Calculated properties

| crystal | symmetry | case | theory | remark | result |
|---|---|---|---|---|---|
| Li₂NaNbSe₄ | I-42m, #121 | - | r²SCAN | doubtful: it relaxed to a cell whose proportions differ from the given one's by over 8% | computed minimum direct band gap 1.830 eV |
| MgIn₂HfO₆ | R3, #146 | -1.5% [11-20] uniaxial strain | GGA-PBEsol | - | average volume per atom 12.0 Å^3/atom |
| Cs₂O₈IBr | I-4m2, #119 | +0.5% (001) biaxial strain | HLE16 | - | average electronic part of the relative permittivity 2.160; isotropically averaged refractive index n(λ → ∞) 1.470; birefringence (ne − no) -0.009 |
| WMoRu4Rh2 | Amm2 | on the lattice of WMoRu4Ag2 | GGA-PBEsol | - | EPC constant λ 0.378; electron mean free path at 300 K 7.431 nm |
| MgPbSn₄Se₃S₃ | P2/m, #10 | - | r²SCAN | - | θD from the mean sound velocity 252.2 K |
| Ta2Nb4Mo3W3 | I4/mmm | - | r2SCAN+SOC | - | E_f -0.10 eV/atom |
| NbIrCuAl | F-43m | - | r²SCAN | - | E_f -0.57 eV/atom |
| InGa₅AlSb₇ | R3m, #160 | - | r²SCAN | - | average volume per atom 29.8 Å^3/atom |
| K₂WOCl₅ | I4mm, #107 | - | GGA-PBEsol | - | E_f -1.60 eV/atom |
| ZrTi₂CdIn₂ | I4/mmm, #139 | - | PET-OMat-S (machine-learned potential) | - | lowest optical-branch frequency at the BZ center (negative for an imaginary mode) 70.01 1/cm |
| beta-SrGeP₂O₈ | - | - | optB88-vdW | - | computed Eg 4.54 eV |
| KAlO₂ | Pna2₁, #33 | - | HISS | without LO-TO splitting | maximum zone-center phonon frequency (no LO-TO splitting) 936 1/cm |
| YZnPS | R-3m | - | DD-RSH-CAM | - | computed minimum direct band gap 2.253 eV |
| Ni₅Pd | R32, #155 | - | SevenNet-l3i5 (machine-learned potential) | - | elastic stiffness c44 55.69 GPa; polycrystalline Poisson's ratio ν (Hill average) 0.357; longitudinal wave velocity of the polycrystalline aggregate 5.459 km/s; aggregate shear-wave velocity VS 2.574 km/s; θD from the mean sound velocity 380.2 K |
| Mn₅Mo | C2/m, #12 | - | GGA-PBEsol | without LO-TO splitting | maximum zone-center phonon frequency (no LO-TO splitting) 300 1/cm |
| MgY₃N | Pmmm, #47 | - | r²SCAN | without LO-TO splitting | maximum zone-center phonon frequency (no LO-TO splitting) 373 1/cm |